the reaction RhF2* + H* → RhF* + HF* on Rh(111); rev-vdW-DF2 (remark: the saddle is only one stage's, and another may be higher; DFT didn't follow the whole path); transition-state Rh–F bond length for the bond being broken 2.06 Å; dTS(F-H), forming bond 1.26 Å; magnitude of the imaginary frequency at the transition state in the rigid-slab approximation 882 cm-1; net adsorbate charge at the transition state from Bader analysis -0.38 e; zero-point vibrational energy correction to the forward reaction barrier -0.09 eV